Computed values

Q: What does r²SCAN give for the 11 non-hydroxyl O atoms (those within 4 Å of the defect) at interstitial H (charge -1; as a hydroxyl; nearest metals Zn at 2.3 Å, Zn at 2.4 Å, Zn at 2.5 Å, Zn at 2.6 Å and In at 2.8 Å) in amorphous multicomponent oxide with In, Ga and Zn cations in a mole ratio of 2:1:3 (remark: not checked against measurements; a learned potential made the glass; metals trap two of the electrons, and in HSE06 such forms are almost never as stable as charge +1; includes a lasting rearrangement of the glass; without the cell's charged background, about 0.2 eV higher per unit of positive charge)?
A: The mean initial-state O 1s binding-energy shift (relative to the same atoms without the defect) is -0.07 eV.

Q: What does ωB97M-V//r²SCAN+rVV10 with a CCSD(T) cluster correction give for the ligand transfer F* + AlH(CH3)2 → H* + AlF(CH3)2, which hands H to a top Si atom (originally bonded to 3 O and 1 F) on (101) surface of α-cristobalite SiO2 with 4.9 F/nm² (lateral cell area of 1.63 nm²) (remark: not checked against measurements)?
A: The adsorption energy before reaction (negative if bound) is -0.50 eV, the reaction energy (from the separated reactants to the separated products) is -0.50 eV, the reaction energy (from the separated reactants to the adsorbed products, before desorption) is -1.06 eV and the desorption energy of the gaseous product is 0.56 eV.